Calculated properties

Formula & Space group & Case & Theory & Remark & Result \\
\hline
Ir1 O2 & P42/mnm, no. 136 & diffusion of interstitial Be & optB86b-vdW on r2SCAN geometries & not checked against measurements & migration energy along [001] 0.95 eV; migration barrier in all three dimensions 2.29 eV; transition-state solution energy of Be, highest saddle, vs. elemental bulk Be -0.80 eV \\
a-Ga2O3 & - & Ga atom (neighbours O at 1.82, 1.84, 1.87 and 1.87 Å; nearest metal Ga at 3.09 Å; 4.13 Å from the defect) at an O vacancy holding one H (charge 0; as H on metal; the missing O was bonded to 3 Ga; nearest metals Ga at 1.7 Å, Ga at 2.5 Å, Ga at 2.7 Å, Ga at 3.2 Å and Ga at 3.7 Å) & LAK on r2SCAN geometries & not checked against measurements; a learned potential made the glass; the isotropic part lacks core polarization; this form is never the stable one in HSE06 & a_iso for ⁶⁹Ga 70.5 MHz; principal ⁶⁹Ga hyperfine coupling constant of smallest magnitude 67.8 MHz; intermediate-magnitude principal component of the gallium-69 hyperfine interaction 68.2 MHz; ⁶⁹Ga hyperfine coupling A_zz (largest-magnitude principal value) 75.7 MHz \\